Calculated properties

Ru$_{3}$CoV$_{4}$ (Im$\bar{3}$m)
functional: r2SCAN
net magnetic moment μ: 0.53 μB per atom

Fe3CoNi (P4mm), (110) surface, 6.9 Å film
functional: r2SCAN
net magnetic moment μ: 2.22 μB per atom

CoFe$_{4}$ (10$\bar{1}$0) surface (P$\bar{3}$m1), 8.4 Å thick
functional: PBEsol
remark: doubtful
net magnetic moment μ: 0.63 μB per atom

Pd$_{2}$Ti, slab cut parallel to the (001) plane, thickness ~9 Å, Co replacing the outermost Pd atoms
functional: PBEsol
net magnetic moment μ: 0.15 μB per atom

AlCo$_{4}$W (P$\bar{3}$m1)
functional: WC
net magnetic moment μ: 0.71 μB per atom

SrMnTeO6 (P312)
functional: HSE06
net magnetic moment μ: 0.33 μB per atom

Fe5Pt (R-3m)
functional: r2SCAN
remark: not the ground state
net magnetic moment μ: 2.48 μB per atom

SnVPtS6 (Cm)
functional: HSE06+D3(BJ)
net magnetic moment μ: 0.11 μB per atom

Ga$_{6}$Mn$_{5}$ (Immm)
functional: PBEsol
net magnetic moment μ: 1.06 μB per atom

LaCrAs2, (11-20) film, about 8 Å thick (on the ordered crystal's own axes), with Y for the outermost La
functional: PBEsol
net magnetic moment μ: 0.81 μB per atom

Ga$_{3}$Co$_{4}$Ta (I4/mmm)
functional: HSE06
net magnetic moment μ: 0.42 μB per atom

VHf$_{2}$Te$_{6}$ (C2/m), two-dimensional (2D) nanosheet, 2-layer
functional: rVV10
net magnetic moment μ: 0.18 μB per atom